DFT results

Fe2TaVO8 (space group Amm2, No. 38) | SCAN (remark: doubtful: it includes the strain energy of another functional's geometry) | mixing enthalpy with respect to Cmcm FeVO4 and Cmcm FeTaO4 6.378 meV atom⁻¹